amorphous In-Ga oxide (In:Ga = 1:2), O atom (bonded to 3 In and 1 Ga; 3.81 Å from the defect) at interstitial H (charge +1; as a hydroxyl; nearest metals Ga at 2.3 Å, In at 2.4 Å, In at 2.6 Å, Ga at 2.7 Å and In at 2.9 Å); r2SCAN (remark: such values missed their lab check; a learned potential made the glass); ¹⁷O quadrupole coupling constant (C_Q) 1.34 MHz; asymmetry parameter of the nuclear quadrupole interaction 0.74
amorphous 3:2:1 indium-gallium-zinc oxide, O atom (bonded to 2 In and 1 Ga; 2.63 Å from the defect) at an O vacancy (charge +2; the missing O was bonded to 4 In; nearest metals In at 2.3 Å, In at 2.4 Å, In at 2.6 Å, In at 2.7 Å and Ga at 3.3 Å); r2SCAN (remark: such values missed their lab check; a learned potential made the glass; the structure isn't a minimum in HSE06); ¹⁷O quadrupole coupling constant (C_Q) 5.45 MHz; asymmetry parameter of the nuclear quadrupole interaction 0.54
amorphous In-Ga-Zn oxide (In:Ga:Zn = 1:1:4), O atom (bonded to 1 Ga and 3 Zn at 1.88 to 2.05 Å), defect-free, quenched sample 6; r2SCAN (remark: such values missed their lab check; a learned potential made the glass); ¹⁷O quadrupole coupling constant (C_Q) 2.72 MHz; asymmetry parameter of the nuclear quadrupole interaction 0.85
amorphous indium zinc oxide with an atomic In:Zn ratio of 2:1, O atom (bonded to 3 In and 1 Zn; 1.71 Å from the defect) at an O vacancy holding two H (charge +2; as one H on metal and a hydroxyl; the missing O was bonded to 4 In; nearest metals In at 1.9 Å, In at 2.4 Å, In at 2.5 Å, In at 2.9 Å and Zn at 3.5 Å); r2SCAN (remark: such values missed their lab check; a learned potential made the glass; the sign means little, as η is near 1); ¹⁷O quadrupole coupling constant (C_Q) -1.48 MHz; asymmetry parameter of the nuclear quadrupole interaction 0.92
low-density amorphous InGaZnO4 (4.75 g/cm³), O atom (bonded to 1 In and 2 Ga; 2.80 Å from the defect) at an O vacancy holding two H (charge 0; as two H on metals; the missing O was bonded to 1 In and 3 Zn; nearest metals Zn at 1.8 Å, In at 1.9 Å, Zn at 2.0 Å, Zn at 3.2 Å and Zn at 3.2 Å); HSE06 on r2SCAN geometries (remark: such values missed their lab check; a learned potential made the glass; includes a lasting rearrangement of the glass); ¹⁷O quadrupole coupling constant (C_Q) 5.12 MHz
amorphous In-Ga oxide (In:Ga = 3:1), O atom (bonded to 3 In and 1 Ga; 2.97 Å from the defect) at an O vacancy holding one H (charge -1; as H on metal; the missing O was bonded to 2 In and 2 Ga; nearest metals Ga at 1.8 Å, In at 2.3 Å, In at 2.6 Å, Ga at 3.4 Å and Ga at 3.5 Å); HSE06 on r2SCAN geometries (remark: such values missed their lab check; a learned potential made the glass; the structure isn't a minimum in HSE06; it may ionize in a larger cell; metals trap two of the electrons, and in HSE06 such forms are almost never as stable as charge +1; includes a lasting rearrangement of the glass; the sign means little, as η is near 1); ¹⁷O quadrupole coupling constant (C_Q) -3.05 MHz
amorphous Ga-Zn oxide (Ga:Zn = 2:1), O atom (bonded to 2 Ga and 1 Zn at 1.80 to 2.10 Å) (the higher in coupling of 2 such), defect-free, quenched sample 7; r2SCAN (remark: such values missed their lab check; a learned potential made the glass); ¹⁷O quadrupole coupling constant (C_Q) 5.05 MHz; asymmetry parameter of the nuclear quadrupole interaction 0.46
amorphous 4:1:1 indium-gallium-zinc oxide, O atom (bonded to 3 In and 1 Ga; 2.97 Å from the defect) at interstitial H (charge +1; as a hydroxyl; nearest metals Ga at 2.3 Å, Ga at 2.6 Å, In at 2.7 Å, Zn at 3.2 Å and In at 3.2 Å); r2SCAN (remark: such values missed their lab check; a learned potential made the glass); ¹⁷O quadrupole coupling constant (C_Q) -2.83 MHz; asymmetry parameter of the nuclear quadrupole interaction 0.55
amorphous gallium zinc oxide with an atomic Ga:Zn ratio of 1:5, O atom (bonded to 1 Ga and 2 Zn at 1.82 to 1.91 Å), non-defective cell, melt-quench realization 5; r2SCAN (remark: such values missed their lab check; a learned potential made the glass); ¹⁷O quadrupole coupling constant (C_Q) 5.06 MHz; asymmetry parameter of the nuclear quadrupole interaction 0.42
amorphous 1:4:1 indium-gallium-zinc oxide, O atom (bonded to 3 Ga and 1 Zn; 3.06 Å from the defect) at interstitial H (charge +1; as a hydroxyl; nearest metals Zn at 2.5 Å, Ga at 2.6 Å, In at 2.6 Å, Ga at 2.8 Å and Ga at 2.8 Å); LAK on r2SCAN geometries (remark: such values missed their lab check; a learned potential made the glass; includes a lasting rearrangement of the glass); ¹⁷O quadrupole coupling constant (C_Q) -1.17 MHz
amorphous indium zinc oxide with an atomic In:Zn ratio of 5:1, O atom (bonded to 3 In and 1 Zn; 3.57 Å from the defect) at interstitial H (charge +1; as a hydroxyl; nearest metals In at 2.6 Å, In at 2.6 Å, In at 2.6 Å, In at 2.8 Å and In at 3.4 Å); LAK on r2SCAN geometries (remark: such values missed their lab check; a learned potential made the glass; the sign means little, as η is near 1); ¹⁷O quadrupole coupling constant (C_Q) -2.37 MHz
amorphous 2:1:3 indium-gallium-zinc oxide, O atom (bonded to 2 In and 2 Zn; 3.46 Å from the defect) at an O vacancy (charge 0; the missing O was bonded to 2 In, 1 Ga and 1 Zn; nearest metals In at 1.7 Å, Zn at 1.9 Å, Ga at 2.1 Å, In at 2.7 Å and Zn at 3.7 Å); r2SCAN (remark: such values missed their lab check; a learned potential made the glass); ¹⁷O quadrupole coupling constant (C_Q) 3.21 MHz; asymmetry parameter of the nuclear quadrupole interaction 0.16